{"formula": "monoclinic NaIn₂GaCl₄", "sg": "#10", "xc": "DFT-r2SCAN", "lowest zone-center optical phonon frequency (negative if imaginary) [cm-1]": -57.30, "mean high-frequency relative permittivity": 4.612, "static refractive index n(0) averaged over directions": 2.148}
{"formula": "scheelite-type CaMoO4", "sg": "I41/a", "case": "+1% biaxial strain in the (001) plane", "xc": "DFT-r2SCAN", "lowest zone-center optical phonon frequency (negative if imaginary) [cm-1]": 117.7, "mean high-frequency relative permittivity": 3.716, "static refractive index n(0) averaged over directions": 1.928, "birefringence Δn (ne − no)": 0.000, "experiment": "unstrained CaMoO4 (powellite, I41/a): size of the birefringence 0.011 (at 589 nm); unstrained CaMoO4 (powellite, tetragonal, I41/a): refractive index 1.974 (at 589 nm)"}
{"formula": "β-vanadia", "case": "[100] axis strained uniaxially by +1.2%", "xc": "HSE06+D3(BJ)", "lowest zone-center optical phonon frequency (negative if imaginary) [cm-1]": 90.09}
{"formula": "L12 PtNi₃", "sg": "#221", "xc": "DFT (LDA)", "lowest zone-center optical phonon frequency (negative if imaginary) [cm-1]": 162.8}
{"formula": "LaLuO3", "sg": "Pnma", "case": "-1% biaxial strain in the (001) plane", "xc": "DFT-r2SCAN", "lowest zone-center optical phonon frequency (negative if imaginary) [cm-1]": 74.07, "mean high-frequency relative permittivity": 4.376, "static refractive index n(0) averaged over directions": 2.092}
{"formula": "monoclinic calcium metaniobate (CaNb₂O₆)", "sg": "#12", "xc": "DFT-PBEsol", "lowest zone-center optical phonon frequency (negative if imaginary) [cm-1]": 139.7, "mean high-frequency relative permittivity": 4.290, "static refractive index n(0) averaged over directions": 2.071, "experiment": "CaNb2O6 (fersmite, Pbcn): refractive index 2.19 (at 589 nm, greatest principal value, natural mineral, about 6 wt% rare-earth oxides and 2 wt% TiO2)"}
{"formula": "L12 Ni3Co", "sg": "Pm-3m", "xc": "MACE-MPA-0 (machine-learned potential)", "lowest zone-center optical phonon frequency (negative if imaginary) [cm-1]": 188.1}
{"formula": "SrGeNb2O8", "sg": "C2/m", "xc": "N12", "lowest zone-center optical phonon frequency (negative if imaginary) [cm-1]": 71.74}
{"formula": "rhombohedral Cd₂Hg₃Te₅", "sg": "#160", "case": "ε_biax = -3% in the (0001) plane", "xc": "Stillinger-Weber (force field)", "lowest zone-center optical phonon frequency (negative if imaginary) [cm-1]": 23.37}
{"formula": "MnPt4", "sg": "I4/m", "xc": "SevenNet-l3i5 (machine-learned potential)", "remark": "not the ground state", "lowest zone-center optical phonon frequency (negative if imaginary) [cm-1]": 70.00}
{"formula": "tetragonal Na₂YGaS₄", "sg": "#82", "xc": "DFT-r2SCAN", "lowest zone-center optical phonon frequency (negative if imaginary) [cm-1]": 89.82, "mean high-frequency relative permittivity": 3.904, "static refractive index n(0) averaged over directions": 1.976, "birefringence Δn (ne − no)": 0.005}
{"formula": "NOClF4", "sg": "I4cm", "case": "at 3 GPa", "xc": "rVV10", "lowest zone-center optical phonon frequency (negative if imaginary) [cm-1]": 62.48}
{"formula": "CoSn2", "sg": "I4/mcm", "case": "-1.2% uniaxial strain along [100]", "xc": "DFT-HSE06", "lowest zone-center optical phonon frequency (negative if imaginary) [cm-1]": 101.5}
{"formula": "MgZnSi2N4", "sg": "I-4", "xc": "DFT-PBEsol", "lowest zone-center optical phonon frequency (negative if imaginary) [cm-1]": 203.8, "lattice thermal conductivity (κxx + κyy + κzz)/3 at 300 K [W/m·K]": 38.19, "κL perpendicular to c at 300 K [W/m·K]": 38.59, "κph ∥ c at 300 K [W/m·K]": 37.37, "directionally averaged lattice thermal conductivity at 300 K without isotope scattering [W/m·K]": 40.44}
{"formula": "cubic ZrPtSn", "sg": "#216", "xc": "PET-OMAD-S (machine-learned potential)", "lowest zone-center optical phonon frequency (negative if imaginary) [cm-1]": 164.8}
{"formula": "rhombohedral MgGeTe₂", "sg": "#166", "xc": "DFT-PBEsol", "lowest zone-center optical phonon frequency (negative if imaginary) [cm-1]": 71.70}
{"formula": "SiO2", "sg": "P6322", "case": "+2.4% uniaxial strain along [0001], other dimensions held", "xc": "Vashishta (force field)", "lowest zone-center optical phonon frequency (negative if imaginary) [cm-1]": -74.26}
{"formula": "monoclinic Ge₅Pb₃C₆", "sg": "#8", "xc": "DFT-r2SCAN", "lowest zone-center optical phonon frequency (negative if imaginary) [cm-1]": 12.21}
{"formula": "Ir4Cu3", "sg": "R3", "case": "at 5 GPa", "xc": "CHGNet 0.3.0 (machine-learned potential)", "lowest zone-center optical phonon frequency (negative if imaginary) [cm-1]": 32.93}
{"formula": "rhombohedral CaPdAs₂O₆", "sg": "#146", "xc": "DFT-PBEsol", "remark": "doubtful: the cell may not be fully relaxed", "lowest zone-center optical phonon frequency (negative if imaginary) [cm-1]": -27.15, "mean high-frequency relative permittivity": 5.200}
{"formula": "monoclinic Ag₃TiF₇", "sg": "#8", "xc": "DFT-PBEsol", "lowest zone-center optical phonon frequency (negative if imaginary) [cm-1]": 31.94, "mean high-frequency relative permittivity": 3.809, "static refractive index n(0) averaged over directions": 1.952}
{"formula": "tetragonal Zr₃MoRu₂", "sg": "#123", "xc": "DFT-PBEsol", "lowest zone-center optical phonon frequency (negative if imaginary) [cm-1]": 86.13}
{"formula": "TaIr", "sg": "Cmcm", "xc": "DFT-HSE06", "lowest zone-center optical phonon frequency (negative if imaginary) [cm-1]": 116.5}
{"formula": "hexagonal NbRu₅", "sg": "#189", "xc": "PET-OMAD-S (machine-learned potential)", "lowest zone-center optical phonon frequency (negative if imaginary) [cm-1]": 162.1}